Computed values

| Formula | Space group | Case | Functional | Remark | Work function [eV] | measured |
|---|---|---|---|---|---|---|
| Ti4Al3 | #176 | (0001) slab, 9.0 Å thick | DFT-HSE06 | - | 4.37 | - |
| Hf2TaSe6 | C2/m | sheet, 1 layer | r2SCAN+SOC | doubtful | 4.98 | - |
| TiVC2 | #194 | (11-20) slab, 6.0 Å thick | DFT-PBEsol | - | 3.82 | - |
| Nb2Cu | I4/mcm | (101) surface, 9.5 Å film | DFT-r2SCAN | - | 4.13 | - |
| Nb2Co3Ag | Ama2 | (010) surface, 4.1 Å film | DFT-PBEsol | - | 4.19 | - |
| Fe3Ni2 | #53 | (100) slab, 8.0 Å thick | DFT-HSE06 | - | 4.73 | - |
| LaRuPdSi2 | #119 | (100) slab, 10.3 Å thick | DFT-HSE06 | - | 4.01 | - |
| Zr4TiN5 | #87 | (110) slab, 20.1 Å thick | vdW-DF2 | - | 3.15 | - |
| Sr2MgZn | #160 | (11-20) slab, 7.1 Å thick | WC | - | 1.77 | - |
| orthorhombic PtSi | Pnma | (110) surface, 6.1 Å film | HISS | - | 5.04 | PtSi (Pnma): work function = 4.97 eV |
| Nb2MoZn | #123 | (110) slab, 11.5 Å thick | rev-vdW-DF2 | - | 4.98 | - |
| LaAuAs | #194 | (11-20) slab, 4.4 Å thick | DFT-HSE06 | - | 3.89 | - |
| Hf2Co2In | - | slab model of the (100) surface, about 7 Å thick, orientation given in the ordered crystal's axes, with nickel in place of the outermost cobalt | DFT-HSE06 | - | 3.87 | - |
| ZnInSn | #216 | (110) slab, 18.6 Å thick | WC | - | 4.15 | - |
| NbGe | - | slab model of the (001) surface, approximately 10 Å thick, with Ta on the outermost Nb sites | DFT-r2SCAN | - | 4.22 | - |
| bcc vanadium | - | (10-10) slab, 11.1 Å thick | HISS | - | 4.06 | V (Im-3m): work function = 4.44 eV (contact potential) |
| ScRh2Si2 | #139 | (100) slab, 3.9 Å thick | DFT-r2SCAN | - | 4.65 | - |
| Ba3Ca | #123 | (110) slab, 13.5 Å thick | DFT-HSE06 | - | 2.42 | - |
| La2NiAgZn | #11 | (010) slab, 6.7 Å thick | DFT-PBEsol | - | 3.24 | - |
| Fe3Ga2 | #166 | (11-20) slab, 6.1 Å thick | DFT-PBEsol | - | 4.70 | - |
| ScPdIn2 | #12 | (110) slab, 6.7 Å thick | DFT-r2SCAN | - | 4.06 | - |
| NiCu2Sn4 | C2/m | (010) surface, 4.1 Å film | DFT-r2SCAN | - | 4.59 | - |
| Pt3Ni | #47 | (110) slab, 8.8 Å thick | DFT (LDA) | - | 5.74 | - |
| Cu3Sn | #139 | (100) slab, 3.8 Å thick | r2SCAN+SOC | - | 4.36 | - |
| Zr2Ti3RuN6 | #12 | (010) slab, 13.8 Å thick | r2SCAN+D3(BJ) | - | 2.97 | - |
| Ca2Ga3Al | - | (010) film, about 9 Å thick (on the ordered crystal's own axes) | DFT-HSE06 | doubtful: this k-mesh is coarse for a metal | 3.84 | - |
| Zr4InGeN2 | P-6m2 | (11-20) surface, 6.5 Å film | DFT-r2SCAN | - | 3.36 | - |
| Mn3Ga2Al | #65 | (100) slab, 5.7 Å thick | HISS | - | 4.36 | - |
| Rh3Pt | #194 | (0001) slab, 8.8 Å thick | HISS | - | 5.26 | - |
| CaMnFeGe2 | #119 | (100) slab, 3.9 Å thick | DFT-HSE06 | doubtful | 3.84 | - |
| Hf5CN4 | #12 | (110) slab, 6.0 Å thick | DFT-r2SCAN | - | 3.47 | - |
| Pd3Au2In2Sn | #160 | (11-20) slab, 4.4 Å thick | DFT-r2SCAN | - | 4.53 | - |